First-principles data

Crystal, Space group, Functional, Bulk modulus B [GPa]
AlGa3N4, Pmm2, DFT (r2SCAN), 199
Au3Cu, "I4/mmm, no. 139", DFT (PBEsol), 173
Sr2UMgO6, "Fm-3m, no. 225", DFT (PBEsol), 120
NbCo6Cu5, "Cmmm, no. 65", SevenNet-l3i5 (machine-learned potential), 196